Crystal, Space group, System, Functional, Result
orthorhombic Sc4BaO7, Pmmn, -, HSE06, calculated direct band gap 5.822 eV; median energy of optical transitions 9.622 eV
trigonal SrNa2Se2, P-3m1, -2% biaxial strain in the (11-20) plane, mTASK, calculated direct band gap 5.807 eV
monoclinic Ni4AlCo3, P2/m, -, PBEsol, cell volume per atom 10.7 Å³/atom
tetragonal PbNi5As, P4/mmm, -, PBEsol+DMFT, maximum PM-phase persistent d-shell moment 0.075 μ_B; largest instantaneous d-shell magnetic moment 0.980 μ_B; effective mass enhancement 1.429